HSE06 predicts that InAl3As4 [P-43m] has an electronic permittivity of 8.82, a refractive index of 2.97, a birefringence of 0.000, a reflectance below the gap of 0.246 and an electronic polarisability of 33.3 Å³ per formula unit.

r2SCAN gives trigonal AuPtAgF6 [P-31c, No. 163] (remark: has imaginary modes) an electronic permittivity of 4.51, a refractive index of 2.12, a birefringence of 0.185, a reflectance below the gap of 0.129, an electronic polarisability of 17.0 Å³ per formula unit and a highest polar longitudinal frequency of 570 cm-1.

r2SCAN predicts that Ca10(PO4)6Se [P-3] has an electronic permittivity of 2.98, an ionic permittivity of 10.6, a refractive index of 1.73, a birefringence of 0.006, a reflectance below the gap of 0.071 and an electronic polarisability of 50.6 Å³ per formula unit.

HSE06 predicts that Al2CO [Pna21] has an electronic permittivity of 4.82, a refractive index of 2.20, a birefringence of 0.050, a reflectance below the gap of 0.140 and an electronic polarisability of 5.95 Å³ per formula unit. As measured, Al2CO (hexagonal, P63mc) has a refractive index of 2.16 (at 589 nm, along c).

HSE06 gives monoclinic Sb3O2F5 [P2/c, No. 13] an electronic permittivity of 3.12, a refractive index of 1.77, a birefringence of 0.073, a reflectance below the gap of 0.077 and an electronic polarisability of 16.1 Å³ per formula unit.

r2SCAN and r2SCAN+rVV10 gives monoclinic MgCu2SiTe3S [Cm, No. 8] an electronic permittivity of 8.49, an ionic permittivity of 1.91, a refractive index of 2.91, a birefringence of 0.201, a reflectance below the gap of 0.239 and an electronic polarisability of 33.9 Å³ per formula unit.

r2SCAN gives monoclinic Th2NaK3O6 [C2/c, No. 15] an electronic permittivity of 3.19, an ionic permittivity of 9.50, a refractive index of 1.79, a birefringence of 0.118, a reflectance below the gap of 0.080 and an electronic polarisability of 21.5 Å³ per formula unit.

HSE06 gives orthorhombic BaFe3P3O12 [Imma, No. 74] an electronic permittivity of 3.20, a refractive index of 1.79, a birefringence of 0.058, a reflectance below the gap of 0.080 and an electronic polarisability of 24.0 Å³ per formula unit.

r2SCAN and PBEsol+U gives monoclinic Pt2PdF9 [C2, No. 5] an electronic permittivity of 6.60, an ionic permittivity of 12.4, a refractive index of 2.57, a birefringence of 0.388, a reflectance below the gap of 0.193 and an electronic polarisability of 25.6 Å³ per formula unit.

HSE06 gives triclinic Zr3HfSr4O12 [P-1, No. 2] an electronic permittivity of 3.98, a refractive index of 1.99, a birefringence of 0.008, a reflectance below the gap of 0.110 and an electronic polarisability of 32.9 Å³ per formula unit.

HSE06 predicts that La2ZnTi3O10 [I-4m2] has an electronic permittivity of 4.77, a refractive index of 2.18, a birefringence of 0.047, a reflectance below the gap of 0.138 and an electronic polarisability of 26.2 Å³ per formula unit.

HSE06 gives thortveitite-type Mg2As2O7 [C2/m] an electronic permittivity of 2.88, a refractive index of 1.70, a birefringence of 0.046, a reflectance below the gap of 0.067 and an electronic polarisability of 11.9 Å³ per formula unit.

HSE06 gives tetragonal MgAgYF6 [P4_2nm, No. 102] an electronic permittivity of 2.17, a refractive index of 1.47, a birefringence of 0.031, a reflectance below the gap of 0.036 and an electronic polarisability of 8.78 Å³ per formula unit.

r2SCAN predicts that Ag2Bi2SeS3 [Imm2] (remark: has imaginary modes) has an electronic permittivity of 27.4, a refractive index of 5.24, a birefringence of 2.209, a reflectance below the gap of 0.462, an electronic polarisability of 39.9 Å³ per formula unit and a highest polar longitudinal frequency of 229 cm-1.

HSE06 gives rhombohedral Mg3CaCs4F12 [R-3m, No. 166] an electronic permittivity of 2.18, a refractive index of 1.48, a birefringence of 0.007, a reflectance below the gap of 0.037 and an electronic polarisability of 22.6 Å³ per formula unit.

HSE06 predicts that orthorhombic CsNa3P4O12·4H2O [Imm2, No. 44] has an electronic permittivity of 2.16, a refractive index of 1.47, a birefringence of 0.017, a reflectance below the gap of 0.036 and an electronic polarisability of 25.8 Å³ per formula unit.

r2SCAN+rVV10 and HSE06 gives Ba(O2)F3 [P-1] an electronic permittivity of 2.64, an ionic permittivity of 5.48, a refractive index of 1.62, a birefringence of 0.461, a reflectance below the gap of 0.057 and an electronic polarisability of 8.42 Å³ per formula unit.

r2SCAN gives pyrochlore Sn2Lu2O7 an electronic permittivity of 4.07, an ionic permittivity of 16.8, a refractive index of 2.02, a birefringence of 0.000, a reflectance below the gap of 0.114 and an electronic polarisability of 16.5 Å³ per formula unit.

r2SCAN gives orthorhombic NbAlO4 [Pnc2, No. 30] an electronic permittivity of 4.68, an ionic permittivity of 18.1, a refractive index of 2.16, a birefringence of 0.139, a reflectance below the gap of 0.135 and an electronic polarisability of 7.96 Å³ per formula unit.

HSE06 gives Sr3BiN [Pm-3m] an electronic permittivity of 8.91, a refractive index of 2.99, a birefringence of 0.000, a reflectance below the gap of 0.248 and an electronic polarisability of 24.3 Å³ per formula unit.

HSE06 gives trigonal TaGa3Ca3Si2O14 [P321, No. 150] an electronic permittivity of 3.14, a refractive index of 1.77, a birefringence of 0.059, a reflectance below the gap of 0.078 and an electronic polarisability of 28.1 Å³ per formula unit.

HSE06 gives orthorhombic Ba5As2O2 [Ima2, No. 46] an electronic permittivity of 6.23, a refractive index of 2.50, a birefringence of 0.087, a reflectance below the gap of 0.183 and an electronic polarisability of 43.3 Å³ per formula unit.

r2SCAN+U and HSE06 predicts that triclinic MnTa3P6O24 [P1, No. 1] has an electronic permittivity of 2.99, an ionic permittivity of 6.47, a refractive index of 1.73, a birefringence of 0.041, a reflectance below the gap of 0.071 and an electronic polarisability of 45.3 Å³ per formula unit.

HSE06 predicts that monoclinic CrSnS2O8 [C2/m, No. 12] has an electronic permittivity of 3.10, a refractive index of 1.76, a birefringence of 0.027, a reflectance below the gap of 0.076 and an electronic polarisability of 15.9 Å³ per formula unit.